First-principles data

Within r2SCAN, CsSbTeO6 (P312) is found to have a field gradient Vzz (Cs) of -13.8 ×10²¹ V/m², a field gradient's asymmetry (Cs) of 0.00, a quadrupole coupling size (Cs) of 1.15 MHz, a highest NQR line (Cs) of 0.246 MHz, a field gradient Vzz (Sb) of 4.52 ×10²¹ V/m² and a field gradient's asymmetry (Sb) of 0.00.
Within r2SCAN+rVV10, Bi1 Sn4 Te5 (No. 87) is found to have a volume of 32.0 Å³ per atom.